[DFT-HSE06] baddeleyite-type hafnia, Al_Hf–W_Hf pair, charge -2, spin 3/2, about C1 symmetry, nucleus: O with 3 Hf at 2.14 to 2.27 Å and 1 W at 2.20 Å, 2.2 Å from the atom with the most spin: site-projected net spin of p character (PAW sphere) = 0.020 electrons